According to WC, MnFe5Pt2 in I4/mmm, tetragonal (remark: doubtful: it includes the strain energy of another functional's geometry) has a heat of formation of 0.01 eV per atom.